Calculated properties

| Compound | Space group | System | Functional | Result |
|---|---|---|---|---|
| rocksalt TiN | Fm-3m | uniaxial strain ε = +1.5% along [001] | MEAM (force field) | lowest optical phonon at the zone centre (negative if imaginary) 422.9 cm⁻¹ |
| Li2PdGa | F-43m | - | DFT-PBE | lowest optical phonon at the zone centre (negative if imaginary) 147.5 cm⁻¹ |
| ZrSn3C4 | P-43m | uniaxial strain ε = +1.5% along [001] | DFT (r2SCAN) | lowest optical phonon at the zone centre (negative if imaginary) 130.9 cm⁻¹; mean electronic relative permittivity 10.18 |
| ordered Al0.75In0.25 | I4/mmm | - | PET-OMat-S (machine-learned potential) | lowest optical phonon at the zone centre (negative if imaginary) 121.0 cm⁻¹ |
| AlNbO4 | Cmmm | - | DFT-PBE | lowest optical phonon at the zone centre (negative if imaginary) -97.41 cm⁻¹; mean electronic relative permittivity 5.149; long-wavelength refractive index (mean over directions) 2.269 |
| marcasite-type OsSb2 | - | uniaxial strain ε = +2% along [100] | DFT (r2SCAN) | lowest optical phonon at the zone centre (negative if imaginary) 97.01 cm⁻¹ |
| ordered AlP0.5As0.25Sb0.25 | Pmm2 | - | DFT (LDA) | lowest optical phonon at the zone centre (negative if imaginary) 71.96 cm⁻¹ |
| IrCo3GeSi3 | R3 | pressurized to 7.5 GPa | DFT-PBEsol | lowest optical phonon at the zone centre (negative if imaginary) 151.2 cm⁻¹ |